{"formula": "Ba3Ga3NbSi2O14", "sg": "P321, #150", "xc": "DFT-HSE06", "calculated least direct gap [eV]": 5.36, "density [g/cm³]": 5.02, "energy above competing phases [meV/atom]": -12}
{"formula": "Mg7SiN6(1 1 0) surface", "sg": "Ibam, #72", "xc": "DFT-r2SCAN", "surface energy [J/m²]": 1.6}